DFT results

## amorphous InGaZnO4 (cooled at 3 K/ps), O atom (bonded to 2 In, 1 Ga and 1 Zn; 3.70 Å from the defect) at an O vacancy holding one H (charge -1; as H on metal; the missing O was bonded to 1 In, 1 Ga and 2 Zn; nearest metals Ga at 1.7 Å, Zn at 1.9 Å, In at 2.4 Å, Zn at 2.5 Å and Ga at 3.5 Å)
LAK on r2SCAN geometries results
remark: such values missed their lab check; a learned potential made the glass; it may ionize in a larger cell; metals trap two of the electrons, and in HSE06 such forms are almost never as stable as charge +1
¹⁷O quadrupole coupling constant (C_Q): -2.40 MHz

## the reaction BCl2* → BCl* + Cl* on Cu(111)
harmonic transition-state theory on rev-vdW-DF2 results
remark: this method missed its lab check on barriers
log10 of the forward rate constant in s⁻¹ at 200 °C: 10.2
log10 of the forward rate constant in s⁻¹ at 300 °C: 10.6
log10 of the forward rate constant in s⁻¹ at 400 °C: 10.9
log10 of the site-normalized backward rate constant in s⁻¹ at unit coverages, 300 °C: 7.4